Simulation summary

| compound | theory | remark | result |
|---|---|---|---|
| fcc Ni(111)/hexagonal Li3P(0001) stack | r²SCAN+rVV10 | this method failed a lab check: work of separation | work of separation 1.62 J/m² |
| orthorhombic perovskite BaTiO3(010)/cubic BP(110) stack | r²SCAN+rVV10 | - | work of separation 1.57 J/m²; shortest distance across 1.45 Å; interface dipole -1.79 eV |
| CuAu(101)/rutile-type OsO2(110) interface | r²SCAN+rVV10 | - | work of separation 1.61 J/m²; work of adhesion (at most twice the metal's surface energy) 1.61 J/m²; contact angle 82 degrees; spacing 1.63 Å |
| P63mc ZnS(10-10) [4H polytype] on Pm-3m KTaO3(100) | r²SCAN+rVV10 | - | work of separation 0.41 J/m²; shortest distance across 1.89 Å; interface dipole 1.81 eV |
| cubic CeO2(111)/trigonal La2O3(0001) stack | r²SCAN+rVV10 | - | work of separation 2.13 J/m²; shortest distance across 2.36 Å; interface dipole 0.96 eV |
| t-HfO2(001)/monoclinic Zn3Mo2O9(10-2) stack | r²SCAN+rVV10 | - | work of separation 1.32 J/m²; shortest distance across 1.94 Å; interface dipole 0.41 eV |
| post-perovskite CaPtO3(110)/K2NiF4-type Ba2ZrS4(001) stack | r²SCAN+rVV10 | - | work of separation 1.27 J/m²; shortest distance across 2.32 Å; interface dipole 2.23 eV |
| P-4m2 InGaAs2(001) [zincblende (100)] on I41/amd Mg2NF(001) | r²SCAN+rVV10 | - | work of separation 1.21 J/m²; shortest distance across 1.98 Å; interface dipole 1.72 eV |
| cubic LaSb(100)/rhombohedral PdCoO2(01-12) stack | r²SCAN+rVV10 | - | work of separation 1.63 J/m²; shortest distance across 2.19 Å; contact potential -1.19 eV |
| P-6m2 WC(10-10) on Pbam Ca2SnO4(111) | r²SCAN+rVV10 | this method failed a lab check: work of separation | work of separation 1.30 J/m² |
| tetragonal YSi2(001)/NaCl-type TbAs(100) stack | r²SCAN+rVV10 | - | work of separation 1.07 J/m²; shortest distance across 2.46 Å; contact potential 0.51 eV |
| orthorhombic NaAlF4(010)/cubic In2O3(110) stack | r²SCAN+rVV10 | - | work of separation 1.13 J/m²; shortest distance across 2.21 Å; interface dipole -1.06 eV |
| Ag(111)/ilmenite-type ZnTiO3(0001) interface | r²SCAN+rVV10 | this method failed a lab check: a work of adhesion's change between two substrates | work of separation 0.95 J/m²; work of adhesion (at most twice the metal's surface energy) 0.95 J/m²; contact angle 103 degrees |
| P42/mnm MgTa2O6(100) on Pnma GeSe(100) | r²SCAN+rVV10 | - | work of separation 0.29 J/m²; shortest distance across 2.80 Å; interface dipole -0.12 eV |
| CuPd(110)/TiSi2(010) (C54 type) interface | r²SCAN+rVV10 | this method failed its lab check | work of separation 3.51 J/m²; work of adhesion (at most twice the metal's surface energy) 3.51 J/m²; contact angle 37 degrees |
| Au(001)/cubic perovskite-type SrVO3(110) interface | r²SCAN+rVV10 | - | work of separation 0.82 J/m²; work of adhesion (at most twice the metal's surface energy) 0.82 J/m²; contact angle 114 degrees; spacing 2.14 Å |
| Cd(0001)/ruthenium diboride-type OsB2(210) interface | r²SCAN+rVV10 | - | work of separation 1.75 J/m²; work of adhesion (at most twice the metal's surface energy) 0.92 J/m²; contact angle 0 degrees; spacing 1.63 Å |
| Pnma SnS(100) on F-43m BN(111)B | r²SCAN+rVV10 | - | work of separation 0.88 J/m²; shortest distance across 1.79 Å; interface dipole -1.57 eV |
| cubic Pd3Sn(110)/cubic CdS(110) stack | r²SCAN+rVV10 | this method failed a lab check: work of separation | work of separation 1.50 J/m² |
| α-Co2Si(100)/cubic AlP(110) stack | r²SCAN+rVV10 | this method failed a lab check: work of separation | work of separation 3.16 J/m² |
| Pb(111)/Si-terminated A15-type Mo3Si(110) interface | r²SCAN+rVV10 | - | work of separation 1.29 J/m²; work of adhesion (at most twice the metal's surface energy) 0.93 J/m²; contact angle 0 degrees; spacing 2.29 Å |
| Fd-3m YRh2(111) on P-3m1 SrMg2N2(0001) | r²SCAN+rVV10 | this method failed a lab check: work of separation | work of separation 1.82 J/m² |
| Ba(110)/HfO2(110) (polar orthorhombic hafnia type) interface | r²SCAN+rVV10 | this method failed its lab check | work of separation 1.32 J/m²; work of adhesion (at most twice the metal's surface energy) 0.80 J/m²; contact angle 0 degrees |
| orthorhombic Ru4Si3(001)/hexagonal Hf(10-10) stack | r²SCAN+rVV10 | - | work of separation 4.41 J/m²; shortest distance across 2.63 Å; contact potential 0.69 eV |